When a neutral Pd-on-Mo antisite defect in Mg2 Mo1 Pd9 (P4/mmm, tetragonal) (48-atom cell, from the pure elements) is calculated with DFT-PBEsol, the defect formation energy is 0.30 eV.
When Si substituting for As in BaCu4As2 (R-3m) (1 in 8) is calculated with DFT-PBEsol, the density of electronic states g(E) within roughly 0.4 eV on either side of the Fermi level is 0.312 states/eV per atom.
We ran MACE-MPA-0+D3(BJ) (machine-learned potential) on a S atom occupying a Te lattice site in Br1 Sb1 Te1 (P3m1, trigonal) (1 in 9) and found that its substitution energy E$_{sub}$ is -0.26 eV.
We ran DFT-r2SCAN on a Bi atom occupying an Ag lattice site in Ag2 In1 Sn1 Te4 (I-42m, tetragonal) (1 in 8) and found that its density of electronic states g(E) within roughly 0.4 eV on either side of the Fermi level is 0.258 states/eV per atom.
We ran vdW-DF3-opt2 on a neutral O interstitial in Ta2V3W (R-3m) (24-atom cell) (remark: doubtful: the average over energy may be far from the value at the Fermi level itself, and can even change the other way) and found that its density of electronic states g(E) within roughly 0.4 eV on either side of the Fermi level is 0.668 states/eV per atom.
When N2 Ti1 W1 (P3m1, trigonal) is calculated with DFT-r2SCAN, the unit cell dimension a is 3.076 Å and the unit-cell parameter c is 11.67 Å.
We ran DFT-r2SCAN on a (100)-oriented surface of In2 Se5 (I4/m, tetragonal) (7.3 Å film) and found that its ionisation energy is 6.18 eV.
We ran BEEF-vdW on a (311)-oriented surface of L1₂-ordered Pd$_3$Ag (10.6 Å film) and found that its E$_{vac}$ − E$_F$ is 5.02 eV.